r2SCAN+rVV10 predicts that Sc,Ta-codoped polar orthorhombic ZrO$_{2}$ (Pca2₁) with 6.25% Sc and 6.25% Ta on the cation sites (fully relaxed, one Zr$_{28}$Sc$_{2}$Ta$_{2}$O$_{64}$ SQS, uniform switching through the tetragonal P4_2/nmc structure) has a mean anion–cation relative displacement of 0.573 Å and a mean effective charge of an anion over its switching displacement of -1.97 e.
r2SCAN+rVV10 gives polar orthorhombic (Pca21) ZrO2 with Mg on 3.12% of the cation sites and compensating vacancies on 1.56% of the O sites ((111) film at +2% biaxial strain, one quasi-random Zr31MgO63 cell, uniform polarization reversal through the tetragonal structure) a mean anion–cation relative displacement of 0.483 Å and a mean effective charge of an anion over its switching displacement of -1.96 e.
r2SCAN+rVV10 gives wurtzite AlN with Mg on 16.7% of the cation sites and Ta on 8.33% of the cation sites ((0001) film at +3% biaxial strain, one quasi-random Al36Mg8Ta4N48 cell, uniform polarization reversal through the layered hexagonal structure) a mean anion–cation relative displacement of 1.009 Å and a mean effective charge of an anion over its switching displacement of -3.11 e.
r2SCAN+rVV10 predicts that polar orthorhombic (Pca21) HfO2 with C on 3.12% of the cation sites (stress-free, one quasi-random Hf31CO64 cell, uniform polarization reversal with oxygen crossing the cation planes, through Pbcm) has a mean anion–cation relative displacement of 0.714 Å and a mean effective charge of an anion over its switching displacement of -2.03 e.
r2SCAN+rVV10 predicts that polar orthorhombic (Pca21) ZrO2 with Sm on 6.25% of the cation sites and compensating vacancies on 1.56% of the O sites (stress-free, one quasi-random Zr30Sm2O63 cell, uniform polarization reversal with the polar and spacer layers swapping roles) has a mean anion–cation relative displacement of 0.518 Å and a mean effective charge of an anion over its switching displacement of -1.97 e.
r2SCAN+rVV10 gives the polar o-phase of ZrO$_{2}$ (Pca2_1) with Sn substituting 6.25% of the cations and 1.56% of the O sites left vacant without charge compensation (fully relaxed at zero stress, one Zr$_{30}$Sn$_{2}$O$_{63}$ special quasirandom structure, uniform switching path that exchanges the polar and spacer layers) a mean anion–cation relative displacement of 0.545 Å and a mean effective charge of an anion over its switching displacement of -1.97 e.
r2SCAN+rVV10 gives polar orthorhombic Hf$_{0.5}$Zr$_{0.5}$O$_{2}$ (space group 29) with cation-site Sm at 6.25% and compensating O vacancies on 1.56% of the O sublattice (fully relaxed at zero stress, one Hf$_{15}$Zr$_{15}$Sm$_{2}$O$_{63}$ special quasirandom structure, uniform switching path that exchanges the polar and spacer layers) a mean anion–cation relative displacement of 0.529 Å and a mean effective charge of an anion over its switching displacement of -1.96 e.
r2SCAN+rVV10 predicts that polar orthorhombic ZrO$_{2}$ (space group 29) with cation-site Y at 6.25% and compensating O vacancies on 1.56% of the O sublattice (film orientation (001), biaxial strain -3%, one Zr$_{30}$Y$_{2}$O$_{63}$ SQS, switching path: uniform, via tetragonal) has a mean anion–cation relative displacement of 0.567 Å and a mean effective charge of an anion over its switching displacement of -2.08 e.